{"formula": "ordered ZrAs₁.₂₅P₀.₇₅", "sg": "#6", "xc": "DFT (PBEsol)", "DOS near E_F (about ±0.4 eV) [states/eV per atom]": 0.181}
{"formula": "Nb3ReS4Se4", "sg": "P3m1", "case": "-2% biaxial strain in the (0001) plane", "xc": "PBE+D3(BJ)", "DOS near E_F (about ±0.4 eV) [states/eV per atom]": 0.701, "E_strained − E_unstrained [meV/atom]": 10.76, "average in-plane normal stress (+ tensile, − compressive) [GPa]": -4.133}
{"formula": "RuIr₂NbO₈", "sg": "#35", "case": "-1.6% axial strain in the [001] direction", "xc": "DFT (PBE)", "DOS near E_F (about ±0.4 eV) [states/eV per atom]": 0.459, "maximum site-projected spin moment [Bohr magnetons]": 0.000, "E_strained − E_unstrained [meV/atom]": 2.191, "longitudinal stress in uniaxial tension (+) or compression (−) [GPa]": -3.959}
{"formula": "Hf₂NbTi₃C₆", "sg": "#12", "xc": "DFT (PBEsol)", "DOS near E_F (about ±0.4 eV) [states/eV per atom]": 0.214}
{"formula": "NbVO₄", "sg": "#109", "case": "-4.5% axial strain in the [001] direction", "xc": "vdW-DF-cx", "DOS near E_F (about ±0.4 eV) [states/eV per atom]": 0.416, "spin polarization near E_F [%]": 42.57, "maximum site-projected spin moment [Bohr magnetons]": 1.325}
{"formula": "Ge₂SbInTe₅", "sg": "#156", "case": "biaxially strained by -2.4% in the (0001) plane", "xc": "rVV10", "DOS near E_F (about ±0.4 eV) [states/eV per atom]": 0.290, "E_strained − E_unstrained [meV/atom]": 7.430, "average in-plane normal stress (+ tensile, − compressive) [GPa]": -1.548}
{"formula": "TaNbMo₂C₂", "sg": "#156", "case": "P3m1 chemical order, 20% hetero-pairs", "xc": "DFT-LDA", "DOS near E_F (about ±0.4 eV) [states/eV per atom]": 0.407, "E − E(P3m1 order, 40% unlike pairs) [meV/atom]": 19.06}
{"formula": "YPb₂", "sg": "#64", "xc": "r²SCAN+rVV10", "DOS near E_F (about ±0.4 eV) [states/eV per atom]": 0.620}